DD-RSH-CAM gives the point defect B_Mg in ordered Mg0.25Zn0.75Se (P-43m) (ordered alloy) a distance from the B atom to its nearest neighbour, Se (charge +1) of 2.11 Å, a displacement of the B atom from the lattice site (charge +1) of 0.04 Å, a distance from the B atom to its nearest neighbour, Zn (charge -1) of 2.08 Å and a displacement of the B atom from the lattice site (charge -1) of 1.22 Å.